Simulation summary

* ordered Al0.5In0.5P0.5As0.5 (Pm): RPBE conduction-band effective mass 0.14 m₀
* NaSnN (P6_3mc), (11-20) surface, 10.0 Å film: HSE06 electron affinity χ 2.56 eV
* ordered Na0.5Li0.5SbSe2 (Cm), (010) surface, 11.5 Å film: LDA electron affinity χ 4.53 eV
* MoGeSi (I4mm): PET-OMAD-S (machine-learned potential) C44 142.5 GPa
* orthorhombic CaF2, Ag at the Ca position (Ag_Ca), 1 in 8: PBE lattice parameter a 6.041 Å, length of lattice vector b 3.600 Å, unit-cell parameter c 7.165 Å, mean dopant-site bond length (CN = 7) 2.361 Å, atomic volume change ΔΩ/Ω_0 0.398 %
* ThCr2Si2-type BaRh2As2, (101) surface, 7.7 Å film: r2SCAN average distance from each atom to its closest neighbor 2.572 Å, slab thickness d between the centres of the outermost atoms 6.634 Å, shortest interatomic distance 2.352 Å
* NiCo2S4 (I41/amd), Sn substituting for Co, 1 in 8: PBEsol lattice parameter a 6.612 Å, unit-cell parameter c 9.332 Å, mean dopant-site bond length (CN = 6) 2.493 Å, atomic volume change ΔΩ/Ω_0 4.906 %
* Sc2Se3 (Pnma), (010) surface, 5.7 Å film: HSE06 calculated smallest valence-to-conduction band gap at the same k-point 2.240 eV [expt.: bulk Sc2Se3 (Fddd): band gap 2.13 eV]
* TaSi2 (P3_212), neutral N interstitial defect (N_i), 27-atom cell: PBE maximum atomic displacement in the host lattice 0.320 Å
* ordered In0.5Ga0.5S (R3m), atomically thin sheet, 2 layers: SCAN (remark: doubtful) electron affinity χ 4.90 eV
* ZrN (P6_3/mmc), (10-10) surface, 8.2 Å film: WC (remark: doubtful: it includes the strain energy of another functional's geometry) surface energy γ 2.35 J m⁻²
* GeSiC (Imm2), (010) surface, 6.8 Å film: PBE+D3(BJ) surface energy γ 1.76 J m⁻²
* ordered InP0.25Sb0.25As0.5 (Pmm2): PBEsol0 calculated band gap 0.55 eV
* SrSiN2 (P2_1/c), neutral Sr vacancy (V_Sr), 32-atom cell, from the pure elements: PBEsol formation energy E_f 5.74 eV
* Al5InN6 (C2/m): vdW-DF-cx V/N 9.2 Å^3/atom
* Rb2CaSnCl6 (R3), Ba substituting for Rb (site 1 of 2), 1 in 6: PBEsol M_tot per cell 1 Bohr magnetons, maximum local spin moment 0.241 Bohr magnetons